First-principles data

| Compound | Symmetry | Case | Functional | Computed band gap [eV] |
|---|---|---|---|---|
| Ni2SiO4 | Fd-3m | at 20 GPa | PBEsol+DMFT | 5.24 |
| Ag2Te2Se | C2/m | -1.5% equibiaxial strain in (001) | LDA | 0.00 |
| CuAu2Sb | Pmmm | - | r2SCAN-L | 0.00 |
| MgCdHg2Se4 | Amm2 | - | HSE06 | 1.04 |